r²SCAN+rVV10 gives an isolated Ag adatom on Pt(111) under 1.5% biaxial tensile strain (remark: not checked against measurements; the slab's magnetism may be an artefact) an adatom migration barrier for hopping in the most favorable direction of 0.136 eV.

r²SCAN+rVV10 predicts that a single P atom adsorbed on Ru(0001) (remark: this method missed its lab check on barriers) has an adatom migration barrier for hopping in the most favorable direction of 0.492 eV.

r²SCAN+rVV10 gives a single Ta adatom on Ir(111) under 3% of biaxial tension (remark: not checked against measurements) an adatom migration barrier for hopping in the most favorable direction of 0.593 eV.

r²SCAN+rVV10 predicts that a single Co adatom on Cu(111) with Pt in a quarter of its top layer (remark: not checked against measurements; the added element's arrangement is assumed) has an adatom migration barrier for hopping in the most favorable direction of 0.180 eV.